{"formula": "orthorhombic CdAsP", "sg": "I2₁2₁2₁, no. 24", "xc": "r2SCAN meta-GGA", "dominant Raman mode frequency [1/cm]": 327, "area percentage of the strongest Raman peak": 37, "Raman scattering efficiency S of the strongest mode [×10⁻⁹ per cm per sr]": 3700, "Raman scattering efficiency integrated over the whole spectrum [×10⁻⁹ per cm per sr]": 9800, "isotropic average of the electronic dielectric tensor": 11.00}
{"formula": "tetragonal ErAgTe₂", "sg": "P4̄2₁m, no. 113", "xc": "r2SCAN+rVV10 and r2SCAN", "wavenumber ν̃ of the most intense IR line [1/cm]": 114, "intensity of the strongest IR band [km/mol]": 238, "total intensity of the IR-active modes [km/mol]": 707, "ωLO,max [1/cm]": 168}
{"formula": "Sr3CaSe4", "sg": "P4/mmm", "xc": "r2SCAN+rVV10 and r2SCAN", "wavenumber ν̃ of the most intense IR line [1/cm]": 153, "intensity of the strongest IR band [km/mol]": 619, "total intensity of the IR-active modes [km/mol]": 1773, "ωLO,max [1/cm]": 234}
{"formula": "trigonal MgZn₂P₂", "sg": "P3̄m1, no. 164", "xc": "HSE06 + spin-orbit coupling", "a-axis Seebeck coefficient αa (undoped, T = 600 K) [μV K⁻¹]": -601, "a-axis Seebeck coefficient αa (undoped, T = 900 K) [μV K⁻¹]": -422, "Sc (undoped, 600 K) [μV K⁻¹]": -558, "Sc (undoped, 900 K) [μV K⁻¹]": -319}